formula & case & functional & remark & energy (enthalpy) relative to AcBbA BcCaB stacking [meV per unit cell] & vdW gap d_vdW (atomic plane to atomic plane) [Å] \\
\hline
a bilayer of α-In2Se3-type In2S3 (fourfold side down) on α-In2Se3-type In2S3 (fourfold side up) midway between AcBbA BcCaB and AcBbA CaAbC stacking & under a vertical pressure of 2 GPa, sites lettered from the bottom, anions in capitals & LDA & not checked against measurements; a layer's own planes slip at some shifts, so it may keep its form only by symmetry & 43.64 & 2.716 \\